Calculations on GeSc₂Se₂Te₂ [I4̄m2] (uniaxial strain ε = +0.75% along [100]) with PET-OMAD-S (machine-learned potential) yield a volume per atom of 26 Å³/atom.
With DFT (PBE), we obtain for orthorhombic tridymite (SiO2) [C2221] (-1% biaxial strain in the (001) plane) a maximum first-shell O–neighbour separation r_max of 1.637 Å and an εzz (z normal to the (001) plane) of -0.028 %.
Calculations on VMnP₂ [P3̄m1] with DFT (PBEsol) yield a mass density of 5.612 g/cm3, an average nearest-neighbor distance of 2.307 Å, a lattice parameter a of 3.118 Å, a lattice constant c of 5.897 Å and an average nearest-neighbor distance at the 6-coordinate P site of 2.328 Å.
Calculations on ordered CoNiGe₀.₅Si₁.₅ [Pm] ((001) biaxial strain, ε = +3%) with DFT (PBE) yield a volume per atom of 13 Å³/atom.
Calculations on Ti2NbVO8 [Pmmm] with AM05 yield a magnetic moment per atom of 0.1 μB per atom.
Calculations on Ti₂PbBaO₆ [Pmm2] ((100) biaxial strain, ε = +3%) with AM05 (remark: doubtful: it relaxed to a cell whose proportions differ from the given one's by over 8%) yield a ΔE vs. the undeformed cell of 9.918 meV/atom and a mean in-plane normal stress in the tension-positive convention of 4.015 GPa.
With B3PW91, we obtain for AlB₃P₄ [P4̄3m] a calculated lowest direct bandgap of 2.283 eV.
Calculations on ordered Ba₀.₅Ca₀.₅TiO₃ [Imm2] ((001) biaxial strain, ε = +2%) with DFT (PBEsol) yield a lattice parameter a of 5.670 Å, a unit-cell parameter b of 7.958 Å, a lattice constant c of 5.575 Å, a mass density of 4.873 g/cm3, an average nearest-neighbor distance of 2.027 Å and a smallest first-neighbour distance of oxygen of 1.866 Å.
With TPSS, we obtain for PtIrTa₅Nb [Pmm2] (constrained to the NbMo₅IrPt lattice) a N(E) within ~0.2 eV of EF of 0.656 states/eV per atom.
Calculations on AgLiCSe₃ [Cc] with MACE-MPA-0 (machine-learned potential) yield a volume per atom of 23 Å³/atom.
With DFT (PBE), we obtain for NbTiO₄ [I4̄m2] ((001) biaxial strain, ε = +1.6%) a volume per atom of 13 Å³/atom.
Calculations on NbTaLaYO₈ [P2] with mBJ (remark: doubtful) yield a CBM effective mass of 2.93 m_e.
Calculations on SnZnMn₆C₂ [P4/mmm] with MACE-MPA-0 (machine-learned potential) yield a Voigt–Reuss–Hill shear modulus of 75.71 GPa, a VRH Young's modulus of 189.4 GPa, a stiffness matrix element C11 of 234.9 GPa, a stiffness matrix element C12 of 74.31 GPa, a stiffness matrix element C13 of 71.44 GPa and a stiffness matrix element C33 of 236.3 GPa.
With MACE-MPA-0 (machine-learned potential), we obtain for MnCoFe₂ [P4/mmm] a stiffness matrix element C44 of 119.2 GPa.
With r2SCAN meta-GGA, we obtain for ordered EuGa₀.₅Al₁.₅ [R3̄m] a magnetic moment per atom of 2.4 μB per atom.
With PBE+U, we obtain for EuCsCl₃ [Pnma] a magnetic moment per atom of 1.4 μB per atom.